With r2SCAN+rVV10, we obtain for a surface Mo atom (bonded to 10 Mo, and to Ru of the adsorbate; 0.1 Å above the adsorbate-free surface's top heavy atom; one of 4 alike) beside the adsorbed product of the step RuCp2 → Ru(C5H5)* + C5H5* on bare Mo(110) slab (adsorbed at a surface density of 0.89 × 10¹⁴ per cm²) (remark: the product may have lower forms) a shortest bond length Mo-Mo of 2.71 Å, a longest bond length Mo-Mo of 3.23 Å and a bond length Mo-Ru (to the adsorbate) of 2.42 Å.